Computed values

With rev-vdW-DF2, we obtain for WSeTe (P-6m2, hexagonal) (remark: without LO-TO splitting) a highest Γ-point phonon frequency of 287 cm-1. With PET-MAD-S 1.6 (machine-learned potential), we obtain for LiInSe2 (P3m1, trigonal) a lowest optical phonon frequency at Γ (imaginary shown as negative) of 44.13 cm-1. With GGA-PBEsol, we obtain for Ba2SrTi3O9 (P4mm, tetragonal) ((001)-plane biaxial strain: -1.2%) a conduction-band effective mass of 0.57 m_0. With GGA-PBE, we obtain for a sheet of Nb2SnMoS8 (+1.6% uniaxial strain along a shortest lattice vector) a density of states N(E) averaged over approximately EF ± 0.2 eV of 0.415 states/eV per atom, an elastic strain energy of 1.592 meV per atom and a 2D uniaxial stress σ (positive in tension) of 0.972 N/m. With PBE+D3(BJ), we obtain for In2Al3As5 (C2, monoclinic) a conduction-band effective mass of 0.06 m_0. With GGA-PBE, we obtain for IrCoNiSi6 (Imm2) a density ρ of 6.348 g/cm^3, a mean nearest-neighbour distance of 2.343 angstrom, a lattice parameter a of 3.870 angstrom, a lattice parameter b of 5.560 angstrom, a c-axis length of 11.63 angstrom and an average of the 8 shortest interatomic distances from the Ir site of 2.463 angstrom. Calculations on Fe2SeTe (Pmmn, orthorhombic) (ε = -2.4% along [001], all other strain components zero) with SevenNet-0 (machine-learned potential) (remark: doubtful: it relaxed to a cell whose proportions differ from the given one's by over 8%) yield an elastic strain energy of 3.673 meV per atom and an axial stress under uniaxial loading (tensile positive) of -2.965 GPa. With r2SCAN+rVV10, we obtain for 3R-MoSSe (R3m) a mean atomic volume of 19.3 Å^3/atom. Calculations on a sheet of ZrNBr (+1% equibiaxial in-plane strain) with LDA (remark: without LO-TO splitting) yield a highest Γ-point phonon frequency of 639 cm-1. Calculations on GeIn2Te4 (R3m, rhombohedral) with r2SCAN+rVV10 yield a lattice parameter a of 4.208 angstrom, a c-axis length of 40.97 angstrom, a density ρ of 6.444 g/cm^3 and a mean nearest-neighbour distance of 2.894 angstrom. With PET-OMAD-S (machine-learned potential), we obtain for BaSrHf2O6 (P4/mmm, tetragonal) ((001)-plane biaxial strain: -0.75%) an elastic strain energy of 1.946 meV per atom and a direction-averaged in-plane stress σip (positive for tension) of -2.996 GPa. With MACE-MPA-0 (machine-learned potential), we obtain for Hf2Ti2VN5 (I4/mmm, tetragonal) ((001)-plane biaxial strain: +1%) an elastic strain energy of 3.259 meV per atom and a direction-averaged in-plane stress σip (positive for tension) of 4.886 GPa. Calculations on Sr2SnNbO6 (P4/mmm, tetragonal) with LDA yield a mean atomic volume of 13.0 Å^3/atom. With PBE+rVV10L, we obtain for MgLa2O4 (I4/mmm) (+2.4% uniaxial strain along [110], other dimensions held) a theoretical Eg^dir of 2.524 eV. With SevenNet-l3i5 (machine-learned potential), we obtain for RbCl (Pm-3m) (+1.2% uniaxial strain along [110]) a lowest optical phonon frequency at Γ (imaginary shown as negative) of 79.31 cm-1. Calculations on CaBe2CS (P3m1) (+1.2% biaxial strain in the (0001) plane) with SevenNet-l3i5 (machine-learned potential) yield a mean atomic volume of 13.3 Å^3/atom.